Calculated properties

otherwise H-covered 4H-SiC(0001), reaction SiHCl(g) → SiHCl* (addition to dangling bonds; the Si atom bridges the two sites) at two neighbouring top atoms (bare Si and bare Si), A = 0.98 nm² per surface cell / rev-vdW-DF2//r2SCAN+rVV10 (remark: not checked against measurements; its electronic state is in doubt) / ΔE_rxn from the separated reactants to the product -3.67 eV
*CH2CHC → *CHCHC + *H over Co(0001) / rev-vdW-DF2 (remark: not checked against measurements) / ΔrE for separately adsorbed species -0.05 eV
amorphous Si3N4 with 4.3 NH2 and 4.3 NH per nm², reaction N-H* + MoO2Br2 → N-MoO2Br* + HBr, 1.16 nm² cell / r2SCAN+rVV10 (remark: not checked against measurements; its edge-sharing tetrahedra may be unusually reactive; one patch of a glass that a learned potential made; the slab has a lower form) / reaction energy to the fully separated products, referenced to the separated reactants -0.06 eV / overall reaction energy, separated reactants to separated products (annealed surface) -0.19 eV
the reaction SiF3N(CH3)2* → N(CH3)2* + SiF3* on Si-terminated TaSi2(10-12) / optB88-vdW//rev-vdW-DF2 (remark: not checked against measurements) / ΔrE for separately adsorbed species -0.61 eV
CH3NHC(ads) → CH2NHC(ads) + H(ads) on Ni-terminated δ-Ni2Si(100) (axes b < a < c) / rev-vdW-DF2 (remark: not checked against measurements) / ΔrE for separately adsorbed species 0.58 eV
the reaction Ru(C2H5)* + O* → Ru(C2H4)* + OH* on Ru(10-15) / rev-vdW-DF2 (remark: this method puts whole depositions too far uphill) / ΔrE for separately adsorbed species 0.01 eV
AlH2(CH3)* dissociation into AlH2* and CH3* on the Al/Sc-terminated Al3Sc(111) surface / optB88-vdW//rev-vdW-DF2 (remark: this method puts whole depositions too far uphill) / ΔrE for separately adsorbed species 0.18 eV
reaction Ni(iPr-amd)2* → Ni(CH3CH(CH3)NC(CH2)NCH(CH3)CH3)(iPr-amd)* + H* on Ni/Si-terminated NiSi(111), iPr-amd: N,N'-diisopropylacetamidinate / r2SCAN+rVV10//rev-vdW-DF2 (remark: this method puts whole depositions too far uphill) / ΔrE for separately adsorbed species -1.45 eV
pristine Pt(111), reaction MoCp2H2 → MoH2(C5H5)* + C5H5* (MoCp2H2 = bis(cyclopentadienyl)dihydridomolybdenum), A = 1.07 nm² per cell / optB88-vdW//r2SCAN+rVV10 (remark: not checked against measurements; its electronic state is in doubt; the path was followed in a higher electronic state) / reaction energy to the adsorbed products, relative to the separated reactants -3.11 eV
reaction TiI* → Ti* + I* on Si-terminated TiSi(210) (axes b < c < a) / rev-vdW-DF2 (remark: this method puts whole depositions too far uphill) / ΔrE for separately adsorbed species 1.01 eV
bond scission in MoOI2* yielding MoI2* + O* on hexagonal MoSi2(10-11) terminated by Si atoms / optB88-vdW//rev-vdW-DF2 (remark: this method puts whole depositions too far uphill) / ΔrE for separately adsorbed species 0.39 eV
the reaction SiCl3OC(CH3)(CHC(CH3)(O))* → acac* + SiCl3* on Si-terminated NiSi2(111), acac: acetylacetonate / r2SCAN+rVV10//rev-vdW-DF2 (remark: not checked against measurements; a lower, chelated state may have been missed) / ΔrE for separately adsorbed species -0.13 eV